Q: What does r²SCAN give for Al1 Co2 Nb2 Sb1 (space group I-42d, no. 122)?
A: The largest shear thickness coupling k2 is 3.5 %, the largest clamped film e31f is 1.17 C/m² and the largest harvesting figure is 4.4 GPa.